1. barium platinum gallium arsenide Ba2Pt6GaAs (space group R-3m), neutral gallium self-interstitial (Ga_i), cell size N_atoms = 30: HSE06 D(E) averaged from about 0.4 eV below to about 0.4 eV above EF 0.271 states/eV per atom
2. Ti2Ni3Si4 (space group Cmce): HSE06 calculated Eg 0.0 eV
3. thallium technetium fluoride Tl2TcF6 (space group P-3m1), mercury incorporated on the thallium sublattice (Hg_Tl), 1-in-6 replacement: v2-sregTM (remark: doubtful: the average over energy may be far from the value at the Fermi level itself, and can even change the other way) D(E) averaged from about 0.4 eV below to about 0.4 eV above EF 0.924 states/eV per atom
4. Hf3ZrO2 (space group C2/m): MACE-MPA-0 (machine-learned potential) bulk modulus 199 GPa
5. MnAl6 (space group Cmcm), Mo substituting for Mn, 1 in 4: r2SCAN D(E) averaged from about 0.4 eV below to about 0.4 eV above EF 0.341 states/eV per atom
6. HfZrS2Te2, neutral Te vacancy in a sheet, 36-atom cell, from the pure elements: PBEsol defect formation enthalpy ΔHf 2.0 eV
7. Y-Rh-Ga compound YRhGa (space group Pnma), neutral gallium monovacancy (V_Ga), cell size N_atoms = 24: PBEsol D(E) averaged from about 0.4 eV below to about 0.4 eV above EF 0.599 states/eV per atom
8. Mg3BN3 (magnesium boronitride) (space group P4/mmm), (110) facet, 6.5 Å thin film: HISS calculated minimum vertical band gap 2.635 eV
9. Ga7N3Sb2As2 (space group P1): PET-OMAD-S (machine-learned potential) vt (polycrystal) 2.802 km/s, elastic Debye temperature θD 353.8 K
10. magnesium germanide Mg3Ge2 (space group P4/mbm): PBEsol volume per atom 20 A^3/atom
11. Ca-Mg-Au compound Ca2MgAu (space group P4/mmm), neutral magnesium monovacancy (V_Mg), cell size N_atoms = 32: LDA D(E) averaged from about 0.4 eV below to about 0.4 eV above EF 0.713 states/eV per atom
12. Pt-Cu compound Pt7Cu4 (space group P-1), (010) facet, 13.8 Å thin film: r2SCAN+SOC (remark: doubtful: it includes the strain energy of another functional's geometry) surface energy γ 2.0 J/m^2